Cu2In2Se3S (C2), holes by r2SCAN with spin–orbit coupling (remark: The undoped crystal's own electrons and holes change the coefficient by 10 μV/K or more up to 10¹⁸ per cm³ at 300 K, up to 10¹⁹ at 600 K and up to 10²⁰ at 900 K, and the second set's often at heavier doping and lower temperature too. Those values, of which some even have their sign reversed, hang on the gap, and on giving electrons and holes the same relaxation time. r2SCAN usually makes a gap too narrow. HSE06 gives these bands a gap of 0.85 eV) -> thermopower at 900 K for a doping level of 1e+18 cm⁻³ -72 uV/K, thermopower at 900 K for a doping level of 1e+19 cm⁻³ -16 uV/K, thermopower at 900 K for a doping level of 1e+20 cm⁻³ 278 uV/K, thermopower at 900 K for a doping level of 1e+21 cm⁻³ 164 uV/K
BaCaMgAs2 (Cmc21), holes by r2SCAN with spin–orbit coupling (remark: The undoped crystal's own electrons and holes change the coefficient by 10 μV/K or more up to 10¹⁸ per cm³ at 900 K, and the second set's often at heavier doping and lower temperature too. Those values hang on the gap, and on giving electrons and holes the same relaxation time. r2SCAN usually makes a gap too narrow. HSE06 gives these bands a gap of 1.19 eV) -> thermopower at 900 K for a doping level of 1e+18 cm⁻³ 556 uV/K, thermopower at 900 K for a doping level of 1e+19 cm⁻³ 396 uV/K, thermopower at 900 K for a doping level of 1e+20 cm⁻³ 214 uV/K, thermopower at 900 K for a doping level of 1e+21 cm⁻³ 86 uV/K
Sc₃TaO₇ (C222₁, No. 20), n-type conduction by HSE06 with spin–orbit coupling -> thermopower at 900 K for a doping level of 1e+18 cm⁻³ -782 uV/K, thermopower at 900 K for a doping level of 1e+19 cm⁻³ -584 uV/K, thermopower at 900 K for a doping level of 1e+20 cm⁻³ -387 uV/K, thermopower at 900 K for a doping level of 1e+21 cm⁻³ -195 uV/K
LaNbO4 (P2/c), electrons by HSE06 with spin–orbit coupling -> thermopower at 900 K for a doping level of 1e+18 cm⁻³ -765 uV/K, thermopower at 900 K for a doping level of 1e+19 cm⁻³ -567 uV/K, thermopower at 900 K for a doping level of 1e+20 cm⁻³ -370 uV/K, thermopower at 900 K for a doping level of 1e+21 cm⁻³ -180 uV/K
tellurium dioxide (P-1, No. 2), valence-band holes by r2SCAN with spin–orbit coupling -> thermopower at 900 K for a doping level of 1e+18 cm⁻³ 782 uV/K, thermopower at 900 K for a doping level of 1e+19 cm⁻³ 583 uV/K, thermopower at 900 K for a doping level of 1e+20 cm⁻³ 384 uV/K, thermopower at 900 K for a doping level of 1e+21 cm⁻³ 182 uV/K
GaRhS₃ (Pnma, No. 62), n-type conduction by HSE06 with spin–orbit coupling -> thermopower at 900 K for a doping level of 1e+18 cm⁻³ -801 uV/K, thermopower at 900 K for a doping level of 1e+19 cm⁻³ -602 uV/K, thermopower at 900 K for a doping level of 1e+20 cm⁻³ -405 uV/K, thermopower at 900 K for a doping level of 1e+21 cm⁻³ -212 uV/K
CuInS2 (Pna21), electrons by r2SCAN with spin–orbit coupling (remark: The undoped crystal's own electrons and holes change the coefficient by 10 μV/K or more up to 10¹⁸ per cm³ at 600 K and up to 10¹⁹ at 900 K, and the second set's often at heavier doping and lower temperature too. Those values hang on the gap, and on giving electrons and holes the same relaxation time. r2SCAN usually makes a gap too narrow. HSE06 gives these bands a gap of 1.21 eV) -> thermopower at 900 K for a doping level of 1e+18 cm⁻³ -190 uV/K, thermopower at 900 K for a doping level of 1e+19 cm⁻³ -171 uV/K, thermopower at 900 K for a doping level of 1e+20 cm⁻³ -73 uV/K
Ag3SiF7 (Cm), holes by r2SCAN with spin–orbit coupling (remark: The undoped crystal's own electrons and holes change the coefficient by 10 μV/K or more up to 10¹⁸ per cm³ at 900 K, and the second set's often at heavier doping and lower temperature too. Those values hang on the gap, and on giving electrons and holes the same relaxation time. r2SCAN usually makes a gap too narrow. HSE06 gives these bands a gap of 2.96 eV; The holes are so heavy that they may hop rather than move in bands, which the calculation assumes) -> thermopower at 900 K for a doping level of 1e+18 cm⁻³ 825 uV/K, thermopower at 900 K for a doping level of 1e+19 cm⁻³ 637 uV/K, thermopower at 900 K for a doping level of 1e+20 cm⁻³ 439 uV/K, thermopower at 900 K for a doping level of 1e+21 cm⁻³ 240 uV/K
orthorhombic lead antimonate (Ima2, No. 46), n-type conduction by HSE06 with spin–orbit coupling -> thermopower at 900 K for a doping level of 1e+18 cm⁻³ -655 uV/K, thermopower at 900 K for a doping level of 1e+19 cm⁻³ -457 uV/K, thermopower at 900 K for a doping level of 1e+20 cm⁻³ -264 uV/K, thermopower at 900 K for a doping level of 1e+21 cm⁻³ -96 uV/K
double perovskite Ba₂MgMoO₆, valence-band holes by r2SCAN with spin–orbit coupling -> thermopower at 900 K for a doping level of 1e+18 cm⁻³ 860 uV/K, thermopower at 900 K for a doping level of 1e+19 cm⁻³ 662 uV/K, thermopower at 900 K for a doping level of 1e+20 cm⁻³ 464 uV/K, thermopower at 900 K for a doping level of 1e+21 cm⁻³ 266 uV/K
ZnAl₂SeS₃ (P1, No. 1), n-type conduction by r2SCAN with spin–orbit coupling -> thermopower at 900 K for a doping level of 1e+18 cm⁻³ -608 uV/K, thermopower at 900 K for a doping level of 1e+19 cm⁻³ -412 uV/K, thermopower at 900 K for a doping level of 1e+20 cm⁻³ -234 uV/K, thermopower at 900 K for a doping level of 1e+21 cm⁻³ -101 uV/K
SbSe (Imm2, No. 44), n-type conduction by HSE06 with spin–orbit coupling -> thermopower at 900 K for a doping level of 1e+18 cm⁻³ -8 uV/K, thermopower at 900 K for a doping level of 1e+19 cm⁻³ -30 uV/K, thermopower at 900 K for a doping level of 1e+20 cm⁻³ -157 uV/K, thermopower at 900 K for a doping level of 1e+21 cm⁻³ -80 uV/K
Ba₃SrCa₂Te₆ (C2/m, No. 12), valence-band holes by r2SCAN with spin–orbit coupling -> thermopower at 900 K for a doping level of 1e+18 cm⁻³ 618 uV/K, thermopower at 900 K for a doping level of 1e+19 cm⁻³ 421 uV/K, thermopower at 900 K for a doping level of 1e+20 cm⁻³ 231 uV/K, thermopower at 900 K for a doping level of 1e+21 cm⁻³ 79 uV/K
CaBi₂O₄ (Imma, No. 74), valence-band holes by r2SCAN with spin–orbit coupling -> thermopower at 900 K for a doping level of 1e+18 cm⁻³ 742 uV/K, thermopower at 900 K for a doping level of 1e+19 cm⁻³ 547 uV/K, thermopower at 900 K for a doping level of 1e+20 cm⁻³ 349 uV/K, thermopower at 900 K for a doping level of 1e+21 cm⁻³ 154 uV/K
tetragonal inverse spinel zinc germanate, n-type conduction by HSE06 with spin–orbit coupling -> thermopower at 900 K for a doping level of 1e+18 cm⁻³ -473 uV/K, thermopower at 900 K for a doping level of 1e+19 cm⁻³ -278 uV/K, thermopower at 900 K for a doping level of 1e+20 cm⁻³ -111 uV/K
LiAsF₆·3H₂O (P6₃mc, No. 186), valence-band holes by r2SCAN with spin–orbit coupling -> thermopower at 900 K for a doping level of 1e+18 cm⁻³ 795 uV/K, thermopower at 900 K for a doping level of 1e+19 cm⁻³ 597 uV/K, thermopower at 900 K for a doping level of 1e+20 cm⁻³ 399 uV/K, thermopower at 900 K for a doping level of 1e+21 cm⁻³ 204 uV/K